Computed values

| Formula | System | Theory | Remark | Infrared intensity per cell for polarization perpendicular to the surface [km/mol] |
|---|---|---|---|---|
| α-cristobalite SiO2(101) with 4.9 single silanols per nm² | band of the bend of OH bonded to Si (the lower in wavenumber of 2 such; one mode per cell) at the reacting site after the step O-H* + SiMe3(NC4H8) → O-SiMe2(NC4H8)* + CH4, 1.6 nm² cell | r2SCAN+rVV10 | not checked against measurements; the product may have lower forms | 9.2 |